Calculated properties

crystal, symmetry, method, remark, AlN–ScN mixing energy (P42/mnm endmembers as reference) [meV/atom]
ordered Sc0.75Al0.25N, "Amm2, No. 38", optPBE-vdW, doubtful: the cell and its end members may not have kept one structure, 66.80